Calculations on the ligand transfer F* + TiBr4 → Br* + TiFBr3, which hands Br to a top Si atom (originally bonded to 3 O and 1 F) on α-cristobalite SiO2(101), θ(F) = 4.9 nm⁻² (1.63 nm² cell) with transition-state theory on HSE06-D3(BJ)//r2SCAN+rVV10 (remark: r2SCAN+rVV10 missed its lab check on barriers) yield a log10 of the rate of passing over the activation barrier in s⁻¹ per available site, gas reactant at 1 Torr, 150 °C of -10.6, a log10 of the rate of passing over the activation barrier in s⁻¹ per available site, gas reactant at 1 Torr, 250 °C of -8.6, a log10 of the rate of passing over the activation barrier in s⁻¹ per available site, gas reactant at 1 Torr, 350 °C of -7.2, a log10 of the kinetic constant in s⁻¹ for the adsorbed molecule passing over the barrier at 150 °C of -3.8, a log10 of the kinetic constant in s⁻¹ for the adsorbed molecule passing over the barrier at 250 °C of -0.8 and a log10 of the kinetic constant in s⁻¹ for the adsorbed molecule passing over the barrier at 350 °C of 1.2.